A Tc dopant on an Al site in sapphire (alumina) (charge +3, spin 1/2, about C1 symmetry, nucleus: Al with 6 O at 1.84 to 1.95 Å, 3.35 Å from the atom with the most spin) was studied in HSE06 (remark: the isotropic part lacks core polarization), where its principal ²⁷Al hyperfine value (smallest in size) equals 6.42 MHz, its principal ²⁷Al hyperfine value (middle in size) equals 6.70 MHz and its principal ²⁷Al hyperfine value (largest in size) equals 11.2 MHz.
A Ti dopant on an Al site adjacent to an Y dopant on an Al site in wurtzite aluminum nitride (#186) (charge -1, spin 1, about Cs symmetry, nucleus: Al with 4 N at 1.84 to 1.90 Å, 3.15 Å from the atom with the most spin, mean of 2 alike) was studied in HSE06 (remark: the isotropic part lacks core polarization), where its principal ²⁷Al hyperfine value (smallest in size) equals 4.92 MHz, its principal ²⁷Al hyperfine value (middle in size) equals 5.71 MHz and its principal ²⁷Al hyperfine value (largest in size) equals 7.14 MHz.